DFT results

Pr3Co11B4 in P6/mmm, No. 191 / GGA-PBE / formation energy: -0.25 eV per atom
Ta4Ru2C3N3 in P-62m, No. 189 / GGA-PBEsol / formation energy: -0.49 eV per atom
Zn3InPAs2 in P-6m2, No. 187 / SCAN (remark: doubtful: it includes the strain energy of another functional's geometry) / formation energy: -0.07 eV per atom
NiPdGe in P4/nmm / SevenNet-0 (machine-learned potential) / formation energy: -0.48 eV per atom
InB3N2P2 in P-6m2, No. 187 / LDA / formation energy: 0.48 eV per atom
Li6LaYBi4 in P2/m, No. 10 / SevenNet-0+D3(BJ) (machine-learned potential) / formation energy: -0.75 eV per atom
Pb3ZrTi2O9 in Cmmm, No. 65 / LDA (remark: doubtful: it includes the strain energy of another functional's geometry) / formation energy: -2.63 eV per atom
Ag3In in P-3m1, No. 164 / GGA-PBEsol / formation energy: 0.03 eV per atom
In2B2PSbAs2 in C2, No. 5 / GGA-PBE / formation energy: 0.07 eV per atom
Nb2S3Te in Imm2 / optB88-vdW (remark: doubtful: it includes the strain energy of another functional's geometry) / formation energy: -1.02 eV per atom
Au7GeSi in P3m1, No. 156 / GGA-PBEsol (remark: doubtful: it includes the strain energy of another functional's geometry) / formation energy: 0.08 eV per atom
Cr3TiSi4 in R3, No. 146 / GGA-PBEsol / formation energy: -0.41 eV per atom
Ni2GeSi in P2_1/m, No. 11 / GGA-PBE / formation energy: -0.40 eV per atom
Na2SeO in P31m, No. 157 / GGA-PBE / formation energy: -0.96 eV per atom
LaScF6 in P-3m1 / SevenNet-l3i5+D3(BJ) (machine-learned potential) / formation energy: -3.99 eV per atom
TiNi in P4/nmm, No. 129 / GGA-PBEsol / formation energy: -0.32 eV per atom; vs experiment: TiNi (phase not stated): formation enthalpy -0.3448 eV/atom (298 K)